{"formula": "SO2 adsorbed on bare monoclinic ZrO2(-111)", "case": "coverage 0.75 per nm², intact", "xc": "r²SCAN+rVV10", "net charge of the adsorbed species by Bader partitioning [e]": -0.11, "E_vac(after adsorption) − E_vac(before adsorption) [eV]": 0.25}
{"formula": "CCHCHCHCCH2CH2CO adsorbed on Rh(111)", "xc": "rev-vdW-DF2", "net charge of the adsorbed species by Bader analysis [e]": -0.71, "adsorbate-induced work function change, one adsorbate per 1.01 nm² [eV]": -1.07, "highest-frequency harmonic mode of the adsorbate [1/cm]": 3058}
{"formula": "CH3NH adsorbed on the Al/Sc-terminated Al3Sc(111) surface", "xc": "rev-vdW-DF2", "net charge of the adsorbed species by Bader analysis [e]": -0.83, "adsorbate-induced work function change, one adsorbate per 1.16 nm² [eV]": -0.35, "highest-frequency harmonic mode of the adsorbate [1/cm]": 3308}
{"formula": "SiMe3(NHSiMe3) adsorbed on Ge(100)-(2×1), with one H on each dimer atom", "case": "coverage 0.78 per nm², intact", "xc": "r²SCAN+rVV10", "net charge of the adsorbed species by Bader partitioning [e]": -0.03, "E_vac(after adsorption) − E_vac(before adsorption) [eV]": -0.12}
{"formula": "adsorbed CH3CH2C(O)CHCHCHCH on Ir(111)", "xc": "rev-vdW-DF2", "net charge of the adsorbed species by Bader analysis [e]": -0.49, "adsorbate-induced work function change, one adsorbate per 1.03 nm² [eV]": -1.34, "highest-frequency harmonic mode of the adsorbate [1/cm]": 3032}
{"formula": "N2H4 on the bare (110) surface of rutile TiO2", "case": "coverage 0.87 per nm², intact", "xc": "r²SCAN+rVV10", "net charge of the adsorbed species by Bader partitioning [e]": 0.17, "E_vac(after adsorption) − E_vac(before adsorption) [eV]": -1.20}
{"formula": "EtOH adsorbed on fluorinated monoclinic HfO2(-111), with 18.3 F per nm²", "case": "coverage 0.76 per nm², intact", "xc": "r²SCAN+rVV10", "remark": "the surface is metastable, as it has a lower form; a bond of the surface opens", "net charge of the adsorbed species by Bader partitioning [e]": 0.10, "E_vac(after adsorption) − E_vac(before adsorption) [eV]": -0.59}
{"formula": "CCHC(CHC)CHC adsorbed on Ni(111)", "xc": "rev-vdW-DF2", "net charge of the adsorbed species by Bader analysis [e]": -1.34, "adsorbate-induced work function change, one adsorbate per 0.85 nm² [eV]": -0.64, "highest-frequency harmonic mode of the adsorbate [1/cm]": 3036}
{"formula": "AlEt3 adsorbed on bare Pt(111)", "case": "coverage 0.94 per nm², intact", "xc": "r²SCAN+rVV10", "remark": "at best metastable, as a reacted form is lower in r2SCAN+rVV10", "net charge of the adsorbed species by Bader partitioning [e]": 0.27, "work function change upon adsorption [eV]": -0.50}
{"formula": "CH3CH2OH on EtCp-precovered Ru(0001) (1.9 EtCp/nm²)", "case": "1.59 nm² cell", "xc": "rev-vdW-DF2", "net charge of the adsorbed species by Bader analysis [e]": -0.05, "adsorption-induced work function change [eV]": -0.25, "highest-frequency harmonic mode of the adsorbate [1/cm]": 3221}
{"formula": "Ta(NtBu)(NEt2)3 adsorbed on bare bixbyite Y2O3(111)", "case": "coverage 0.52 per nm², intact", "xc": "r²SCAN+rVV10", "net charge of the adsorbed species by Bader partitioning [e]": -0.16, "E_vac(after adsorption) − E_vac(before adsorption) [eV]": -0.32}
{"formula": "AlMe2Cl adsorbed on TiN(111), with a full layer of NH in the places of the next N", "case": "coverage 1.08 per nm², intact", "xc": "r²SCAN+rVV10", "remark": "an idealized termination; a bond of the surface opens", "net charge of the adsorbed species by Bader partitioning [e]": 0.03, "work function change upon adsorption [eV]": 1.94}
{"formula": "CHCHC on the γ-TiAl(110) surface terminated by Al", "xc": "rev-vdW-DF2", "net charge of the adsorbed species by Bader analysis [e]": -3.01, "adsorbate-induced work function change, one adsorbate per 1.37 nm² [eV]": -0.21, "highest-frequency harmonic mode of the adsorbate [1/cm]": 2958}
{"formula": "SiH2CH3 adsorbed on Co/Si-terminated CoSi2(110)", "xc": "rev-vdW-DF2", "net charge of the adsorbed species by Bader analysis [e]": 0.08, "adsorbate-induced work function change, one adsorbate per 1.21 nm² [eV]": -0.41, "highest-frequency harmonic mode of the adsorbate [1/cm]": 3028}
{"formula": "aniline adsorbed on α-cristobalite SiO2(101) with 2.4 OSiMe3 and 2.4 OH per nm²", "case": "coverage 0.61 per nm², intact", "xc": "r²SCAN+rVV10", "remark": "distant slab atoms move, so it may depend on the cell's size; one of several forms of this termination", "net charge of the adsorbed species by Bader partitioning [e]": 0.04, "E_vac(after adsorption) − E_vac(before adsorption) [eV]": -0.03}
{"formula": "H2Se adsorbate on NH2/NH-terminated β-Si3N4(0001) (6.0 NH2 nm⁻², 6.0 NH nm⁻²)", "case": "coverage 0.67 per nm², intact", "xc": "r²SCAN+rVV10", "remark": "at best metastable, as a reacted form is lower in r2SCAN+rVV10", "net charge of the adsorbed species by Bader partitioning [e]": -0.03, "E_vac(after adsorption) − E_vac(before adsorption) [eV]": 0.20}